Simulation summary

rhombohedral Tl$_2$AgSn$_3$S$_8$ (R3m) by r2SCAN+rVV10 → ω$_p$ 0.73 eV, rms electron group velocity at E$_F$ 1.35 ×10⁵ m/s, product of resistivity and mean free path 160 ×10⁻¹⁶ Ω m², minimum unscreened plasma frequency 0.72 eV, largest principal value of ω$_p$ 0.74 eV, best-axis ρλ 132 ×10⁻¹⁶ Ω m²
tetragonal MnAuAsO (P4/nmm) by DFT (r2SCAN) → ω$_p$ 3.24 eV, rms electron group velocity at E$_F$ 4.22 ×10⁵ m/s, product of resistivity and mean free path 21.2 ×10⁻¹⁶ Ω m², minimum unscreened plasma frequency 0.35 eV, largest principal value of ω$_p$ 3.96 eV, best-axis ρλ 14.2 ×10⁻¹⁶ Ω m²